Task: estimate the HSE06 result for C on Si's site in alpha-quartz SiO2 in P3221 (charge -1, spin 1/2, about C1 symmetry, nucleus: Si with 4 O at 1.61 to 1.63 Å, 2.65 Å from the atom with the most spin) (remark: this charge is never the stable one; the isotropic part lacks core polarization).
Answer: Fermi-contact hyperfine coupling a for silicon-29 -19.9 MHz and A_dip(²⁹Si) (A∥ = A_iso + 2A_dip) -2.14 MHz

Q: What does DD-PBE0 on HSE06 geometries give for iron at an interstitial site paired with aluminum on a lattice site in diamond cubic Si (charge 0, spin 3/2, about Cs symmetry, nucleus: Si with 4 Si at 2.32 to 2.39 Å and 1 Fe at 2.50 Å, 2.5 Å from the atom with the most spin) (remark: the isotropic part lacks core polarization)?
A: The Fermi-contact hyperfine coupling a for silicon-29 is 4.99 MHz and the A_dip(²⁹Si) (A∥ = A_iso + 2A_dip) is 0.91 MHz.